LAK on r²SCAN geometries predicts that an O atom (bonded to 2 In and 2 Ga; to 2 In and 1 Ga without the defect; 3.21 Å from the defect) at an O vacancy (charge 0; the missing O was bonded to 2 In and 1 Ga; nearest metals Ga at 1.6 Å, In at 1.8 Å, In at 1.9 Å, In at 3.1 Å and Ga at 3.3 Å) in non-crystalline In–Ga–Zn oxide with [In]:[Ga]:[Zn] = 4:2:3 (remark: such values missed their lab check; a learned potential made the glass) has an oxygen-17 quadrupolar coupling C_Q of 1.71 MHz.

LAK on r²SCAN geometries gives an O atom (bonded to 4 Zn at 1.94 to 2.05 Å) in non-crystalline In–Ga–Zn oxide with [In]:[Ga]:[Zn] = 1:1:4 (defect-free, quenched sample 4) (remark: such values missed their lab check; a learned potential made the glass) an oxygen-17 quadrupolar coupling C_Q of 3.65 MHz.

HSE06 on r²SCAN geometries gives an O atom (bonded to 3 In and 1 Zn at 2.01 to 2.64 Å) in non-crystalline In–Ga–Zn oxide with [In]:[Ga]:[Zn] = 1:1:2 (defect-free, quenched sample 5) (remark: such values missed their lab check; a learned potential made the glass) an oxygen-17 quadrupolar coupling C_Q of -2.73 MHz.

LAK on r²SCAN geometries gives an O atom (bonded to 2 In and 1 Ga at 1.83 to 2.14 Å) in non-crystalline In–Ga–Zn oxide with [In]:[Ga]:[Zn] = 2:2:1 (defect-free, quenched sample 5) (remark: such values missed their lab check; a learned potential made the glass; the sign means little, as η is near 1) an oxygen-17 quadrupolar coupling C_Q of 4.79 MHz.

LAK on r²SCAN geometries predicts that an O atom (bonded to 3 In; 3.68 Å from the defect) at interstitial H (charge -1; as a hydroxyl; nearest metals Zn at 2.5 Å, Zn at 2.6 Å, In at 2.6 Å, In at 2.8 Å and Ga at 2.9 Å) in InGaZnO4 in the amorphous phase (remark: such values missed their lab check; a learned potential made the glass; metals trap two of the electrons, and in HSE06 such forms are almost never as stable as charge +1; includes a lasting rearrangement of the glass) has an oxygen-17 quadrupolar coupling C_Q of 4.90 MHz.

r2SCAN predicts that an O atom (bonded to 1 Ga and 3 Zn; 2.99 Å from the defect) at an O vacancy holding one H (charge +1; as H on metal; the missing O was bonded to 2 Ga and 2 Zn; nearest metals Ga at 1.8 Å, Ga at 2.3 Å, Zn at 2.3 Å, Zn at 2.5 Å and Zn at 3.2 Å) in non-crystalline In–Ga–Zn oxide with [In]:[Ga]:[Zn] = 1:3:6 (remark: such values missed their lab check; a learned potential made the glass) has an oxygen-17 quadrupolar coupling C_Q of -2.44 MHz and an electric field gradient asymmetry parameter of 0.82.

r2SCAN gives an O atom (bonded to 2 In and 1 Zn; to 2 In and 2 Zn without the defect; 3.19 Å from the defect) at an O vacancy (charge +2; the missing O was bonded to 3 In and 1 Zn; nearest metals In at 2.3 Å, In at 2.3 Å, Zn at 2.6 Å, In at 2.6 Å and In at 3.7 Å) in non-crystalline In–Ga–Zn oxide with [In]:[Ga]:[Zn] = 5:1:3 (remark: such values missed their lab check; a learned potential made the glass; the sign means little, as η is near 1) an oxygen-17 quadrupolar coupling C_Q of -3.97 MHz and an electric field gradient asymmetry parameter of 0.92.

r2SCAN predicts that an O atom (bonded to 3 In and 1 Ga; 3.43 Å from the defect) at an O vacancy (charge +2; the missing O was bonded to 1 In and 2 Ga; nearest metals Ga at 1.9 Å, In at 2.5 Å, Ga at 2.7 Å, In at 3.4 Å and Ga at 3.5 Å) in In-Ga-O in the amorphous phase (In:Ga at. ratio 1:1) (remark: such values missed their lab check; a learned potential made the glass; includes a lasting rearrangement of the glass) has an oxygen-17 quadrupolar coupling C_Q of 3.11 MHz and an electric field gradient asymmetry parameter of 0.19.

r2SCAN predicts that an O atom (bonded to 2 In and 2 Zn; 3.42 Å from the defect) at an O vacancy holding one H (charge +1; as H on metal; the missing O was bonded to 3 In and 1 Ga; nearest metals In at 1.9 Å, In at 2.5 Å, In at 2.6 Å, Ga at 2.7 Å and Zn at 3.0 Å) in amorphous In-Ga-Zn oxide (In:Ga:Zn = 1:2:1) (remark: such values missed their lab check; a learned potential made the glass; includes a lasting rearrangement of the glass) has an oxygen-17 quadrupolar coupling C_Q of -1.57 MHz and an electric field gradient asymmetry parameter of 0.63.

LAK on r²SCAN geometries predicts that an O atom (neighbours In at 2.10 Å (which has 5 O), In at 2.12 Å (6 O), In at 2.12 Å (5 O); 2.23 Å from the defect) at an O vacancy (charge +2; the missing O was bonded to 3 In; nearest metals In at 2.2 Å, In at 2.2 Å, In at 2.7 Å, In at 3.4 Å and In at 3.6 Å) in non-crystalline In–Ga–Zn oxide with [In]:[Ga]:[Zn] = 3:1:1 (remark: such values missed their lab check; a learned potential made the glass; includes a lasting rearrangement of the glass) has an oxygen-17 quadrupolar coupling C_Q of 4.85 MHz and an electric field gradient asymmetry parameter of 0.21.

LAK on r²SCAN geometries gives an O atom (bonded to 2 In and 1 Ga at 1.85 to 2.18 Å) in non-crystalline In–Ga–Zn oxide with [In]:[Ga]:[Zn] = 3:2:1 (defect-free, quenched sample 2) (remark: such values missed their lab check; a learned potential made the glass) an oxygen-17 quadrupolar coupling C_Q of 5.11 MHz.

r2SCAN gives an O atom (of a hydroxyl; neighbours In at 2.13 Å (which has 5 O), In at 2.21 Å (5 O), In at 2.47 Å (6 O); H at 1.006 Å; 1.01 Å from the defect) at an O vacancy holding two H (charge +2; as one H on metal and a hydroxyl; the missing O was bonded to 3 In; nearest metals In at 2.0 Å, In at 2.3 Å, In at 2.6 Å, In at 2.9 Å and In at 3.3 Å) in non-crystalline In–Ga–Zn oxide with [In]:[Ga]:[Zn] = 5:1:6 (remark: such values missed their lab check; a learned potential made the glass; the sign means little, as η is near 1) an oxygen-17 quadrupolar coupling C_Q of -3.79 MHz and an electric field gradient asymmetry parameter of 0.93.

HSE06 on r²SCAN geometries predicts that an O atom (bonded to 4 In; 3.21 Å from the defect) at an O vacancy holding one H (charge -1; as H on metal; the missing O was bonded to 2 In and 2 Ga; nearest metals Ga at 2.0 Å, In at 2.2 Å, In at 2.4 Å, Ga at 2.5 Å and Ga at 3.3 Å) in In-Ga-O in the amorphous phase (In:Ga at. ratio 3:1) (remark: such values missed their lab check; a learned potential made the glass; it may ionize in a larger cell; metals trap two of the electrons, and in HSE06 such forms are almost never as stable as charge +1; includes a lasting rearrangement of the glass) has an oxygen-17 quadrupolar coupling C_Q of 1.61 MHz.

HSE06 on r²SCAN geometries predicts that an O atom (bonded to 3 Ga at 1.86 to 1.93 Å) in Ga2O3 in the amorphous phase (defect-free, quenched sample 2) (remark: such values missed their lab check; a learned potential made the glass) has an oxygen-17 quadrupolar coupling C_Q of 6.09 MHz.

r2SCAN gives an O atom (bonded to 4 In at 2.17 to 2.31 Å) (the lower in coupling of 2 such) in In-Zn-O in the amorphous phase (In:Zn at. ratio 5:1) (defect-free, quenched sample 2) (remark: such values missed their lab check; a learned potential made the glass) an oxygen-17 quadrupolar coupling C_Q of -2.48 MHz and an electric field gradient asymmetry parameter of 0.33.

HSE06 on r²SCAN geometries predicts that an O atom (bonded to 3 In and 1 Ga at 1.84 to 2.53 Å) in non-crystalline In–Ga–Zn oxide with [In]:[Ga]:[Zn] = 3:1:2 (defect-free, quenched sample 3) (remark: such values missed their lab check; a learned potential made the glass) has an oxygen-17 quadrupolar coupling C_Q of -3.18 MHz.

r2SCAN predicts that an O atom (bonded to 2 Ga and 1 Zn; 2.68 Å from the defect) at an O vacancy holding one H (charge +1; as H on metal; the missing O was bonded to 1 Ga and 3 Zn; nearest metals Ga at 1.8 Å, Zn at 1.9 Å, Zn at 2.4 Å, Zn at 3.0 Å and Zn at 3.2 Å) in Ga-Zn-O in the amorphous phase (Ga:Zn at. ratio 1:2) (remark: such values missed their lab check; a learned potential made the glass; the sign means little, as η is near 1) has an oxygen-17 quadrupolar coupling C_Q of -4.40 MHz and an electric field gradient asymmetry parameter of 0.95.

LAK on r²SCAN geometries gives an O atom (bonded to 2 In and 2 Zn; 2.65 Å from the defect) at an O vacancy holding two H (charge +2; as one H on metal and a hydroxyl; the missing O was bonded to 3 In and 1 Zn; nearest metals Zn at 1.9 Å, In at 2.1 Å, In at 2.2 Å, In at 2.4 Å and In at 3.6 Å) in amorphous In-Ga-Zn oxide (In:Ga:Zn = 4:1:1) (remark: such values missed their lab check; a learned potential made the glass) an oxygen-17 quadrupolar coupling C_Q of 2.28 MHz.

LAK on r²SCAN geometries gives an O atom (bonded to 2 In and 2 Ga; 2.56 Å from the defect) at an O vacancy holding one H (charge +1; as H on metal; the missing O was bonded to 1 In and 2 Ga; nearest metals Ga at 1.9 Å, In at 2.5 Å, Ga at 2.9 Å, Ga at 2.9 Å and Ga at 3.3 Å) in amorphous In-Ga-Zn oxide (In:Ga:Zn = 1:4:1) (remark: such values missed their lab check; a learned potential made the glass; the sign means little, as η is near 1) an oxygen-17 quadrupolar coupling C_Q of 2.61 MHz.

LAK on r²SCAN geometries gives an O atom (of a hydroxyl; neighbours Ga at 1.96 Å (which has 4 O), Zn at 1.99 Å (4 O), Zn at 2.14 Å (4 O); H at 1.017 Å; 1.02 Å from the defect) at interstitial H (charge -1; as a hydroxyl; nearest metals Ga at 2.4 Å, Zn at 2.5 Å, Zn at 2.5 Å, Zn at 2.7 Å and Ga at 2.7 Å) in non-crystalline In–Ga–Zn oxide with [In]:[Ga]:[Zn] = 1:3:2 (remark: such values missed their lab check; a learned potential made the glass; metals trap two of the electrons, and in HSE06 such forms are almost never as stable as charge +1; includes a lasting rearrangement of the glass; the sign means little, as η is near 1) an oxygen-17 quadrupolar coupling C_Q of -3.64 MHz and an electric field gradient asymmetry parameter of 0.93.

r2SCAN gives an O atom (bonded to 2 In and 2 Zn; to 1 In and 3 Zn without the defect; 2.27 Å from the defect) at an O vacancy (charge +2; the missing O was bonded to 4 In; nearest metals In at 2.1 Å, In at 2.2 Å, In at 2.4 Å, In at 2.8 Å and Zn at 3.0 Å) in In-Zn-O in the amorphous phase (In:Zn at. ratio 1:2) (remark: such values missed their lab check; a learned potential made the glass; includes a lasting rearrangement of the glass) an oxygen-17 quadrupolar coupling C_Q of 3.04 MHz and an electric field gradient asymmetry parameter of 0.23.

LAK on r²SCAN geometries gives an O atom (bonded to 3 Ga; 3.80 Å from the defect) at interstitial H (charge +1; as a hydroxyl; nearest metals Ga at 2.4 Å, Ga at 2.6 Å, In at 2.7 Å, Ga at 2.9 Å and Ga at 3.6 Å) in In-Ga-O in the amorphous phase (In:Ga at. ratio 1:5) (remark: such values missed their lab check; a learned potential made the glass) an oxygen-17 quadrupolar coupling C_Q of 4.56 MHz.

r2SCAN predicts that an O atom (bonded to 4 In; 3.20 Å from the defect) at an O vacancy holding one H (charge +1; as H on metal; the missing O was bonded to 4 In; nearest metals In at 1.8 Å, In at 2.6 Å, In at 2.6 Å, In at 3.6 Å and In at 3.6 Å) in amorphous In2O3 (remark: such values missed their lab check; a learned potential made the glass; includes a lasting rearrangement of the glass) has an oxygen-17 quadrupolar coupling C_Q of 1.91 MHz and an electric field gradient asymmetry parameter of 0.83.

r2SCAN gives an O atom (bonded to 4 In at 2.15 to 2.42 Å) in non-crystalline In–Ga–Zn oxide with [In]:[Ga]:[Zn] = 10:1:1 (defect-free, quenched sample 1) (remark: such values missed their lab check; a learned potential made the glass) an oxygen-17 quadrupolar coupling C_Q of -3.41 MHz and an electric field gradient asymmetry parameter of 0.82.

HSE06 on r²SCAN geometries gives an O atom (bonded to 1 Ga and 2 Zn; 2.59 Å from the defect) at an O vacancy (charge 0; the missing O was bonded to 1 In, 1 Ga and 2 Zn; nearest metals In at 1.5 Å, Ga at 1.8 Å, Zn at 1.8 Å, Zn at 2.8 Å and Ga at 3.7 Å) in non-crystalline In–Ga–Zn oxide with [In]:[Ga]:[Zn] = 2:1:1 (remark: such values missed their lab check; a learned potential made the glass) an oxygen-17 quadrupolar coupling C_Q of 4.74 MHz.

LAK on r²SCAN geometries predicts that an O atom (bonded to 2 Ga and 1 Zn; 3.05 Å from the defect) at an O vacancy (charge 0; the missing O was bonded to 1 Ga and 3 Zn; nearest metals Zn at 1.5 Å, Ga at 1.7 Å, Zn at 1.8 Å, Zn at 2.5 Å and Ga at 3.3 Å) in Ga-Zn-O in the amorphous phase (Ga:Zn at. ratio 1:1) (remark: such values missed their lab check; a learned potential made the glass) has an oxygen-17 quadrupolar coupling C_Q of 5.36 MHz.

r2SCAN gives an O atom (bonded to 4 In; 2.48 Å from the defect) at an O vacancy holding one H (charge -1; as H on metal; the missing O was bonded to 3 In; nearest metals In at 2.0 Å, In at 2.0 Å, In at 2.2 Å, In at 3.3 Å and In at 3.8 Å) in In-Zn-O in the amorphous phase (In:Zn at. ratio 2:1) (remark: such values missed their lab check; a learned potential made the glass; the structure isn't a minimum in HSE06; it may ionize in a larger cell; metals trap two of the electrons, and in HSE06 such forms are almost never as stable as charge +1; includes a lasting rearrangement of the glass) an oxygen-17 quadrupolar coupling C_Q of 4.78 MHz and an electric field gradient asymmetry parameter of 0.57.

r²SCAN with semicore states predicts that an O atom (bonded to 2 Ga and 1 Zn at 1.79 to 1.99 Å) in amorphous In-Ga-Zn oxide (In:Ga:Zn = 2:1:2) (defect-free, quenched sample 4) (remark: such values missed their lab check; a learned potential made the glass) has an oxygen-17 quadrupolar coupling C_Q of -4.55 MHz.